Mo2W3N5 (space group P-6m2) by PET-OMat-S (machine-learned potential) => lowest optical phonon at the zone centre (negative if imaginary) 50.27 cm⁻¹
Na2NiAlF7 (space group Imma), under +1.2% shear between [100] and [001] by HSE06 hybrid DFT => calculated band gap 6.3 eV